1. clean AlAs(110), band of the As-H stretch of AsH bonded to three Al (one mode per cell) at the reacting site after the step AsH2C(CH3)3(g) → AsHC(CH3)3* + H* (at two bonded surface atoms (bare Al and bare As)), 1.4 nm² cell: r2SCAN+rVV10 (remark: the product may have lower forms) average interatomic distance in the bonds that stretch 1.512 angstrom, k∥ (Cartesian, interatomic, along the bond) 16.9 eV/Å²
2. gaseous InMe(OiPr), name: isopropoxo(methyl)indium: ωB97X-D3(BJ) center-to-ligand In-C separation 2.185 angstrom, r(In-O) 2.012 angstrom, angle between the In–C and In–O bonds 109 degrees
3. Bi solute occupying a host-atom site in the Σ5 (310)/[001] symmetric tilt GB of fcc Cu, areal density of 1 Bi per 0.20 nm² of interface, extension normal to the interface at 0 K, in-plane cell vectors frozen, 40-site bicrystal, minimum width 3.6 Å, interfaces 12 Å apart, strain relative to the Bi-free bicrystal length, tensile stress positive: DFT (PBEsol) normal stress under 0% tensile strain -8.3 GPa, normal stress under 3% tensile strain -2.3 GPa, normal stress under 6% tensile strain 2.7 GPa, normal stress under 9% tensile strain 6.6 GPa, normal stress under 12% tensile strain 9.6 GPa, normal stress under 15% tensile strain 11.9 GPa
4. La7Os4C9 [C2/m, No. 12], r²SCAN geometry, b < c < a setting: r2SCAN with spin–orbit coupling + Boltzmann transport with a constant mean free path (remark: not checked against measurements) three-axis average of the transverse orbital MR at a field-mean free path product of 100 T nm 1.7 %, three-axis average of the transverse orbital MR at a field-mean free path product of 1000 T nm 45 %, three-axis-averaged longitudinal orbital magnetoresistance at Bλ = 100 T·nm 0.93 %, three-axis-averaged longitudinal orbital magnetoresistance at Bλ = 1000 T·nm 31 %